Calculated properties

With PBEsol on rescaled r2SCAN geometries, we obtain for a free-standing 0.71 nm thick (111) film of Al3Sc in Pm-3m (3 atomic layers, with 3.5 F atoms/nm² adsorbed in an ordered layer on the top face, 300 K, current along [10-1]) (remark: not checked against measurements; very sensitive to the Fermi level) a ratio to the bulk's conductivity (at the same constant relaxation time) of 0.226.

With r2SCAN on rescaled PBEsol geometries, we obtain for brittle cleavage along a (0001) sheet of Hf solutes occupying Co lattice sites in cobalt metal in P63/mmc, no. 194 (hafnium sheet concentration 4.78/nm², equivalent to 1 in every 4 primitive planar cells, neutral supercell, split at an interlayer distance of 1.98 Å) (remark: the same calculation in PBEsol missed its lab check) a change in the relaxed work of separation per Hf atom (its segregation energy from the crystal to the new surface, negative if it embrittles) of -0.71 eV and a relative change in the relaxed work of separation (from the pure crystal's) of -12.4 %.

Calculations on Ge migration by the vacancy mechanism in HfN in Fm-3m (on Hf's site, paired with a vacancy of Hf, rich limits set by the pure elements or spontaneous vacancies, ignoring other compounds) with optB86b-vdW on r2SCAN geometries (remark: the same calculation in r2SCAN missed its lab check; diffusion in real samples may be far faster) yield an activation energy of diffusion with equilibrium vacancies (Hf-rich) of 4.97 eV and an activation energy of diffusion with equilibrium vacancies (N-rich) of 3.31 eV.

Calculations on Pd replacing C (PdC) in molybdenum hemicarbide in Pbcn, no. 60 with PBEsol on r2SCAN geometries (remark: not checked against measurements) yield a solution energy (against bulk Pd and diamond) of 5.68 eV.

Calculations on the surface reaction SiCl2N(CH3)2_ads → N(CH3)2_ads + SiCl2_ads at the Co/Si-terminated (110) surface of CoSi2 with optB88-vdW//rev-vdW-DF2 (remark: the same calculation in rev-vdW-DF2 missed its lab check) yield an activation barrier from the adsorbed reactant of 0.66 eV.

Calculations on a C atom (bonded to 1 C at 1.64 Å and 3 Si at 1.90 to 1.94 Å; 1.7 Å from the defect's centre; 1.3 Å into the 4H-SiC from the interface at the Si face (0001) of 4H-SiC) at a regular C-C bond with added F (charge -1; 0.2 Å into the 4H-SiC from the interface at the Si face (0001) of 4H-SiC) in a stack of SiO2/4H-SiC (polar faces, model 4) with r2SCAN ΔSCF on HSE06 geometries (remark: atoms' shifts narrowly missed their lab check; one small model of the interface; the passivant doesn't stay bonded at the defect) yield a core-level C 1s binding-energy shift (relative to the same atom without the defect) of -0.45 eV.

Calculations on a pair made of Al replacing Sn and Nb replacing Sn (AlSn–NbSn) in rutile tin(IV) oxide (lowest-energy structure taken separately for each charge) with HSEsol (remark: not checked against measurements) yield a relaxation volume (charge 0) of -9.6 Å³, a slope of the formation energy with tensile biaxial strain in the (001) plane (charge 0) of 105 meV/% and a slope of the formation energy with tensile strain under uniaxial stress along [100] (charge 0) of 21 meV/%.

Calculations on the dissociation of adsorbed HI into adsorbed H and I on Rh(111) with 9.9 preadsorbed CO per nm² (periodic surface cell of 1.01 square nanometres) with optB88-vdW//rev-vdW-DF2 (remark: the same calculation in rev-vdW-DF2 missed its lab check on clean surfaces' barriers) yield a reverse activation barrier from the separately adsorbed products of 1.58 eV.

With r²SCAN, we obtain for a pair made of Ti replacing Si and a missing N atom (TiSi–VN) in β-trisilicon tetranitride (3-coordinate N site, mean N–Si bond length 1.73 Å, spin-only moments 0 μB (charge +1) and 1 μB (charge 0)) (remark: such energies were too low in their lab check) a vertical emission energy if radiative (electron capture at charge +1) of 2.91 eV, a vertical photoionization energy (electron release from charge 0) of 4.41 eV, a vertical emission energy if radiative (hole capture at charge 0) of 0.58 eV and a vertical photoionization energy (hole release from charge +1) of 2.08 eV.

Calculations on an In atom (neighbours O at 2.02, 2.05, 2.12 and 2.15 Å; nearest metal Zn at 3.14 Å; 3.97 Å from the defect) at an O vacancy with one H 2.2 Å away (charge 0; as H on metal; the missing O was bonded to 2 Ga and 1 Zn; the metals nearest to the vacant site are Ga at 1.9 Å, Zn at 2.5 Å, Ga at 2.7 Å, Zn at 3.1 Å and Zn at 3.2 Å) in amorphous indium gallium zinc oxide with an atomic ratio of In:Ga:Zn = 1:1:2 with HSE06 on r2SCAN geometries (remark: a learned potential made the glass; this form is never the stable one in HSE06) yield a net s spin on the atom (in its PAW sphere) of 0.002 electrons, a net p spin on the atom (in its PAW sphere) of 0.001 electrons and a net d spin on the atom (in its PAW sphere) of 0.000 electrons.

With r²SCAN, we obtain for an excess Co atom in non-crystalline Sc2O3 (q = +1, EF = Eg/2 above the VBM, average of the lowest-energy sites of all cells) (remark: not checked against measurements; a learned potential made the glass) a solution energy (against bulk Co) of 1.04 eV and a solution energy (against a free Co atom) of -3.59 eV.

Calculations on a C atom (bonded to 2 F, and to O of the surface) of intact adsorbed CF2 on hydroxylated MgO(111) substrate with 13.1 × 10¹⁴ bridging OH groups/cm² (surface coverage 1.09 nm⁻²) with r2SCAN ΔSCF on r2SCAN+rVV10 geometries (remark: not checked against measurements; at best metastable, as a reacted form is lower) yield a core-level C 1s binding-energy shift (relative to C bonded to 2 F in gaseous CF2) of -6.69 eV, an initial-state part of the C 1s shift (relative to C bonded to 2 F in gaseous CF2) of -4.08 eV and a final-state (screening) part of the C 1s shift (relative to C bonded to 2 F in gaseous CF2) of -2.61 eV.

With HSE06 on r2SCAN geometries, we obtain for GaAs (F-43m) with Zr on 6.25% of the Ga sites (1.4×10²¹ cm⁻³) (periodic array of neutral dopants, at the undoped r2SCAN lattice, no spin-orbit coupling) (remark: not checked against measurements) a calculated mean energy of the majority-spin impurity band in the gap (above the valence band edge) of 1.45 eV, a calculated bottom of the majority-spin impurity band in the gap (above the valence band edge) of 1.27 eV, a calculated top of the majority-spin impurity band in the gap (above the valence band edge) of 1.60 eV, a filling of the majority-spin impurity band in the gap of 77 %, a share on Zr of the majority-spin impurity band in the gap of 66 % and a share on Zr's neighbors of the majority-spin impurity band in the gap of 4 %.

With ωB97M-V/SMD//B3LYP-D4, we obtain for the second transition state in the aqueous cleavage of the Si-O bond of SiH(CH3)2-OSiH3 (a cluster model of a silylated oxide or low-k film) by acid hydrolysis with H3O⁺ (3 further explicit waters, etchant at 1 mol/L, associative path; at this point: Si-O breaks) a Si-O Wiberg bond order (bond to the leaving group) of 0.19, an intrinsic atomic orbital charge on the central Si of 1.36 e and an intrinsic atomic orbital charge on the leaving O of -0.87 e.

With HSE06, we obtain for a pair made of Zr replacing Sc and Zr replacing Sc (ZrSc–ZrSc) in cubic scandium sesquioxide in Ia-3, no. 206 (lowest-energy structure taken separately for each charge) (remark: the pair may not be bound; not checked against measurements) a change in formation energy at a hydrostatic volume change of -1.5% (charge +2, Fermi level at the valence band top) of 74 meV, a change in formation energy at a hydrostatic volume change of +1.5% (charge +2, Fermi level at the valence band top) of -69 meV, a change in formation energy at -2% biaxial strain in the (001) plane in the most favourable orientation (charge +2, Fermi level at the valence band top) of 242 meV, a change in formation energy at +2% biaxial strain in the (001) plane in the most favourable orientation (charge +2, Fermi level at the valence band top) of 75 meV, a change in formation energy at -1% strain under uniaxial stress along [110] in the most favourable orientation (charge +2, Fermi level at the valence band top) of 48 meV and a change in formation energy at +1% strain under uniaxial stress along [110] in the most favourable orientation (charge +2, Fermi level at the valence band top) of 14 meV.

Calculations on Os replacing Zr (OsZr) in monoclinic zirconium(IV) oxide in P21/c, no. 14 (charge +1, spin 3/2, about C1 symmetry, nucleus: O with 1 Os at 2.04 Å and 3 Zr at 2.23 to 2.52 Å, 2.04 Å from the atom with the most spin) with HSE06 yield a principal ¹⁷O hyperfine value (smallest in size) of 3.71 MHz, a principal ¹⁷O hyperfine value (middle in size) of -4.98 MHz, a principal ¹⁷O hyperfine value (largest in size) of -7.99 MHz and a core-polarization part of the isotropic ¹⁷O hyperfine coupling of 4.00 MHz.

Calculations on Cr replacing La (CrLa) in hexagonal lanthanum sesquioxide in P-3m1, no. 164 (charge +1, spin 1, about C3v symmetry, nucleus: La with 7 O at 2.36 to 2.67 Å, 3.98 Å from the atom with the most spin, mean of 6 alike) with PBEsol on HSE06 geometries yield a net spin on the atom (in its Voronoi cell) of 0.002 electrons.

With r2SCAN + T-matrix and Boltzmann transport, we obtain for Ru replacing Al (RuAl) in aluminium nitride (charge state -2, 3 unpaired electrons, free-carrier scattering neglected, defect concentration 1 × 10²⁰ cm⁻³, directionally averaged) (remark: this method missed its lab check on dopants that give free carriers; the defect's scattering is probably a little low; leaves out scattering by the defect's spin or reorientation) a lattice thermal conductivity at 300 K (free paths limited by boundaries to 20 nm) of 25.4 W/(m K), a lattice thermal conductivity at 300 K (free paths limited by boundaries to 100 nm) of 47.9 W/(m K) and a lattice thermal conductivity at 300 K (free paths limited by boundaries to 1000 nm) of 70.3 W/(m K).

With HSE06-D3(BJ)//r2SCAN+rVV10, we obtain for the reaction Pb(py)2* + 2 F* → Pb vacancy + PbF2(py)2(g) (py = pyridine) at a top Pb atom (originally bonded to 7 F) on beta-PbF2 (111) (in-plane supercell area: 1.35 nm2) (remark: not checked against measurements; a state may be metastable; crowded by its periodic images; the vacancy's form may be peculiar to r2SCAN+rVV10) a desorption energy of the etch product of 2.87 eV.

With HISS, we obtain for an O vacancy with 2 N in place of 2 O beside it near the interface of amorphous Al2O3 on ZnO(11-20) (0.5 Å into the a-Al2O3 from interface 1) (remark: one site in one model; the same calculation in HSE06 missed its lab check) a transition level above valence band of ZnO (+1/0) of 2.71 eV.

Calculations on one chromium atom adsorbed on a 1T-phase PtS2 monolayer with transition-state theory on PBEsol with r2SCAN+rVV10's prefactor (remark: the same calculation in r2SCAN+rVV10 missed its lab check on barriers; a closer site of lower spin may have been missed) yield a rate per path of hopping in the easiest direction (25 °C) of 1.1e+08 s⁻¹, a rate per path of hopping in the easiest direction (100 °C) of 8.8e+08 s⁻¹, a rate per path of hopping in the easiest direction (250 °C) of 9.2e+09 s⁻¹ and a rate per path of hopping in the easiest direction (400 °C) of 3.4e+10 s⁻¹.

Calculations on the reactant adduct of the vapor-phase abstraction step In(CH3)3 + F → In(CH2)(CH3)2 + HF (calculated as a doublet) with ωB97X-D3(BJ) yield an entropy at 298 K and 1 bar relative to the separated reactants of -105.2 J/(mol K), a In-F distance (additional bond between the two reactants) of 2.00 Å, a In-F Mayer bond order (additional bond between the two reactants) of 0.75, a total Hirshfeld charge on the first reactant's atoms of 0.42 e and a net spin population on the first reactant's atoms of 0.99.

Calculations on a surface Ni atom (bonded to 5 Si, and to Mg of the adsorbate; 0.1 Å below the adsorbate-free surface's top heavy atom) beside adsorbed MgCp2 (with a ligand detached from its metal) on clean NiSi(010) (Pnma setting, b the shortest axis) (surface coverage 0.89 nm⁻²) with r2SCAN ΔSCF on r2SCAN+rVV10 geometries (remark: its lab check passed, but had no case like this; the thin slab distorts; the surface is metastable, as it has a lower form; partly dissociated, with a bond stretched by over 18%; at best metastable, as a reacted form is lower) yield a core-level Ni 2p3/2 binding-energy shift (relative to the substrate's own line) of -0.57 eV, an initial-state part of the Ni 2p3/2 shift (relative to the substrate's own line) of -0.59 eV and a final-state (screening) part of the Ni 2p3/2 shift (relative to the substrate's own line) of 0.02 eV.

With r²SCAN, we obtain for an O atom (bonded to 3 In; 2.36 Å from the defect) at interstitial H (charge -1; as a hydroxyl; nearest metals In at 2.7 Å, In at 2.8 Å, Zn at 2.9 Å, In at 3.2 Å and In at 3.3 Å) in amorphous indium gallium zinc oxide with an atomic ratio of In:Ga:Zn = 10:1:1 (remark: such values missed their lab check; a learned potential made the glass; it may ionize in a larger cell; metals trap two of the electrons, and in HSE06 such forms are almost never as stable as charge +1) a quadrupole coupling C_Q of ¹⁷O of 4.04 MHz and a field-gradient asymmetry η of 0.86.